DFT results

r²SCAN+rVV10 run on hafnium(IV) telluride (Fd-3m, No. 227) finished: net magnetization = 0.00 μB/atom
DFT-r2SCAN run on Ta5Re2Os8Al5 (P4/mmm) finished: net magnetization = 0.00 μB/atom
DFT-r2SCAN run on FeAlTiTe₄ (P3m1, No. 156) finished: net magnetization = 0.00 μB/atom
r²SCAN+rVV10 run on zinc-blende manganese(II) selenide finished: net magnetization = 0.00 μB/atom